interstitial O in non-crystalline InGaZnO4, charge 0, as a peroxide ion, with O bonded to Ga at 1.99 Å, Zn at 2.06 Å, In at 2.30 Å, and O bonded to Zn at 1.99 Å, Zn at 2.20 Å by DFT-r2SCAN (remark: a learned potential made the glass; the holes would rather be in the valence band) → distance between the two bonded oxygen atoms 1.501 Å, highest defect-mode frequency in the harmonic, fixed-host approximation 827 1/cm, Bader charge averaged over those O atoms -0.72 e
diamond cubic Si (Fd-3m), C_Si-Cl_i pair, charge +1, C1 symmetry, local vibrational mode: the 3rd highest of 3 by DFT-r2SCAN → harmonic vibrational wavenumber 581 1/cm, harmonic vibrational frequency (64-site supercell, single k-point) 579 1/cm, vibrational frequency in the harmonic approximation with the defect's C labelled as ¹³C rather than ¹²C 564 1/cm
NF3/anatase-TiO2(101), clean surface, coverage 0.86 per nm², reacted: split into NO (with O from the surface, unbound) and 3 × F (on Ti), 3 F-N bonds opened by RPBE-D3//r2SCAN+rVV10 (remark: not checked against measurements; other products may be lower) → adsorption energy with surface reaction, referenced to the gas-phase molecule (exothermic negative) -4.16 eV
reaction Co(CH2CHCH2)(CO)3(g) + SiH2Cl2(g) → Co(SiHCl2)(CO)3(g) + CH3CHCH2(g) by CCSD(T)//ωB97X-D3(BJ) (remark: not checked against measurements; a large T1 diagnostic) → enthalpy of reaction at 298 K 34.8 kJ mol⁻¹
free-standing α-Ga2O3(01-12) slab (corundum, R-3c) with 8 cation layers, indexed on a 5.0 × 5.0 × 13.4 Å cell, with 3 H2O taken up on each face per 27 Å² cell by one-shot HSE06 on r2SCAN+rVV10 orbitals and geometries (remark: not checked against measurements; some molecules are loosely bound and turn easily; sensitive to the arrangement of H) → shift in bulk-based ionization potential from the bare-slab value (averaged over both surfaces) 1.02 eV
amorphous GaZnO_x (Ga/Zn = 1/5), nearest metal to an H on metal at an O vacancy holding one H (charge -1; with two electrons trapped on metals) by LAK on r2SCAN geometries (remark: such values missed their lab check; a learned potential made the glass; some sites may ionize in a larger cell; most sites are probably less stable than at charge +1) → ⁶⁷Zn nuclear quadrupole coupling constant C_Q (mean absolute value, 5 sites with Zn in that position) 18.7 MHz, ⁶⁷Zn NMR quadrupolar coupling magnitude abs(C_Q), lowest of 5 Zn sites 11.0 MHz, upper end of the range of ⁶⁷Zn C_Q magnitudes across 5 sites occupied by zinc 25.8 MHz, 1σ scatter of absolute ⁶⁷Zn C_Q values over 5 sites occupied by Zn 6.0 MHz
amorphous Si3N4 film surface with NH2 and NH site densities of 4.3 and 4.3 nm⁻², respectively, reaction N-[C4H8O]* + HfCp(NMe2)3 → N-Hf(C5H5)(NMe2)2* + [C4H8O]NMe2* (HfCp(NMe2)3 = (cyclopentadienyl)tris(dimethylamido)hafnium) at a full inhibitor layer of butanal (bound by butanal → C4H8O*; 0.9 per nm²), 1.16 nm² cell, gas at 10 Pa by transition-state theory on ωB97M-V//r2SCAN+rVV10 (remark: not checked against measurements; a structure isn't fully relaxed; from a constrained structure, not a true saddle; its edge-sharing tetrahedra may be unusually reactive; one patch of a glass that a learned potential made; the final products' energy is unknown; the slab has a lower form; with estimated vibrations) → log10 of the net rate per site in s⁻¹ at 150 °C, ignoring competing reactions -59.0, log10 of the net rate per site in s⁻¹ at 250 °C, ignoring competing reactions -48.3, log10 of the net rate per site in s⁻¹ at 350 °C, ignoring competing reactions -41.2
CO on the bare ruthenium (0001) surface, coverage 0.99 per nm², intact by rev-vdW-DF2 (remark: the same calculation in r2SCAN+rVV10 missed its lab check) → E_ad (negative values indicate attraction to the surface) -2.03 eV
corundum (Al2O3), C_O-H_i pair, in its lowest form at each charge by DD-r2SCAN (remark: the supercell may bias an open shell's anisotropy; not checked against measurements) → formation energy sensitivity to equibiaxial tensile strain in the (001) plane for the defect with charge 0, ∂E_form/∂ε -123 meV/%, minimum ∂E_form/∂ε over orientations, uniaxial tension along [100] with lateral relaxation, charge state 0 -67 meV/%, maximum ∂E_form/∂ε over orientations, uniaxial tension along [100] with lateral relaxation, charge state 0 -21 meV/%
BuOH adsorbed on hydroxylated monoclinic HfO2(-111), with 2.3 terminal OH and 2.3 bridging OH per nm², coverage 0.76 per nm², intact by ωB97M-V//r2SCAN+rVV10 (remark: not checked against measurements) → E_ad (negative values indicate attraction to the surface) -1.66 eV
AlMe3 adsorbed on 4H-SiC(0001), with one H on each top Si atom, coverage 1.02 per nm², intact by RPBE-D3//r2SCAN+rVV10 (remark: not checked against measurements; counts from the monomer, though the vapour can be largely dimers) → E_ad (negative values indicate attraction to the surface) -0.39 eV
alpha-quartz SiO2, S_O-Va_O pair, net spin 0 μB at charge 0 and 1 μB at charge -1 by DD-r2SCAN (remark: the same atoms are lower as another defect) → trap level E_t − E_v (0/1-) 9.40 eV, trap depth E_c − E_t (0/1-) 1.18 eV
(21-32) twin grain boundary in AlB2-structure TiB2 by DFT-r2SCAN → largest cavity radius, center to nearest nucleus 1.87 Å
MoH2Cp2 adsorbed on Mo(110) precovered with 1.1 (Cp) per nm², 1.75 nm² cell by rev-vdW-DF2 (remark: it may split as it lands) → shortest Mo-Mo bond length at the adsorbate/surface interface 2.70 Å, nearest-neighbour C_ads–Mo_surf distance 2.16 Å, nearest-neighbour H_ads–Mo_surf distance 1.92 Å, longest Mo-C bond length in the adsorbate 2.44 Å, length of the longest C-C bond within the adsorbed species 1.49 Å, longest Mo-H bond length in the adsorbate 2.08 Å
dissociation of SiH3N(C(CH3)(NCH3))(CH3)* into Me-amd* and SiH3* on Cu(111), Me-amd: N,N'-dimethylacetamidinate by harmonic transition-state theory on RPBE//rev-vdW-DF2 (remark: it probably has a faster way to split; the reactant is unbound in this method, so this means little) → log10 of the rate constant of the forward reaction in s⁻¹ at 200 °C 7.4, log10 of the rate constant of the forward reaction in s⁻¹ at 300 °C 8.3, log10 of the rate constant of the forward reaction in s⁻¹ at 400 °C 9.0
HCl* → Cl* + H* on W(110) by RPBE//rev-vdW-DF2 (remark: the saddle is mainly another motion than the bond's breaking) → barrier height from the adsorbed reactant to the transition state 0.01 eV, energy of the activated complex relative to the reactant in the gas phase 0.08 eV